Simulation summary

Crystal  Space group  Case  Functional  Remark  Result
VW2Ge3Si3  I4mm  (110) surface, 9.1 Å film  MACE-MPA-0 (machine-learned potential)  -  surface energy 1.4 J/m2
NbPdSi  P-62m, No. 189  -  DFT-PBEsol  -  stiffness matrix element C33 293.4 GPa; stiffness matrix element C44 129.7 GPa; Poisson's ratio (Voigt–Reuss–Hill average) 0.290; aggregate compressional wave velocity VP 6.433 km s⁻¹; polycrystalline transverse sound velocity 3.501 km s⁻¹; Debye characteristic temperature from elastic data 472.8 K
Sc2RuGeSi  C2/m, No. 12  (010) surface plane, 6.1 Å thick film  DFT-PBEsol  -  density of states within about 0.2 eV of the Fermi energy 0.759 states/eV per atom
CaY3  P-6m2  (11-20) surface, 3.6 Å film  DFT-r2SCAN  -  average distance from each atom to its closest neighbor 3.422 Å; z_max − z_min of the slab's atomic positions 2.133 Å; shortest interatomic contact 3.283 Å
SrBeSbH  P3m1, No. 156  Sn on the Sb site (Sn(Sb)), on 1 of 9 sublattice sites  DSH  -  theoretical widest band gap in the vicinity of the Fermi level 1.030 eV; theoretical E_LUMO − E_HOMO 0.356 eV; net μ_spin per cell 1 Bohr magnetons; largest atomic spin magnetic moment 0.192 Bohr magnetons
BaAg4Sb2  P42/mnm  (100) surface, 4.2 Å film  MACE-MPA-0 (machine-learned potential)  -  surface energy 0.6 J/m2
Ta2NbP  -  slab model of the (010) surface, thickness ≈ 14 Å, indices referred to the ordered cell, Zr substituted for the outermost Nb  DFT-HSE06  -  density of states within about 0.2 eV of the Fermi energy 0.507 states/eV per atom
indium(II) telluride  Fm-3m, No. 225  -  DFT-r2SCAN  doubtful: the k-mesh, or the interpolation on it, may be too coarse  density of states within about 0.4 eV of the Fermi energy 0.449 states/eV per atom
Nb4W3C3N4  P3m1, No. 156  -  r2SCAN+rVV10  -  density of states within about 0.4 eV of the Fermi energy 0.181 states/eV per atom
CaSb  P63/mmc  -  HSEsol+SOC  -  theoretical band gap 0.0 eV
LaGa3Al  I4mm, No. 107  (100) surface plane, 9.0 Å thick film  DFT-r2SCAN  -  surface energy 0.7 J/m2
Sc2Ni6Si  C2/m, No. 12  -  DFT-r2SCAN  -  mean atomic volume 13 Å3/atom